Simulation summary

crystal	space group	case	method	remark	γ_surf [J/m²]
SnPo	F-43m	(110) surface, 10.2 Å film	PET-MAD-S 1.6 (machine-learned potential)	doubtful: the cells may differ in a second way, such as a distortion that only some of them made, so their differences needn't come from the stated change	0.1
CsRbAuP	Ama2	(010) surface, 19.0 Å film	PET-MAD-S 1.6 (machine-learned potential)	-	0.4